{"compound": "half-Heusler ScPtSb", "system": "neutral Sc_Sb, 24-atom cell, chemical potentials of the pure elements", "method": "DFT (r2SCAN)", "E_form [eV]": 1.70}
{"compound": "HfSiC2 (11-20) surface", "space_group": "P63mc", "system": "8.3 Å slab", "method": "DFT (PBE)", "specific surface energy [J m-2]": 1.23}